Computed values

When SnCoMn (P6₃/mmc, No. 194) is calculated with optB86b-vdW (remark: doubtful: it includes the strain energy of another functional's geometry), the ΔEf is 0.03 eV atom⁻¹.
We ran r2SCAN on LuLa₃O₆ (Cm, No. 8) and found that its density ρ is 7.354 g/cm³, its average distance from each atom to its closest neighbor is 2.311 angstrom, its cell parameter a is 13.65 angstrom, its b lattice parameter is 3.896 angstrom, its c-axis lattice parameter is 6.609 angstrom and its angle between the a and c axes of the conventional cell is 118.0 °.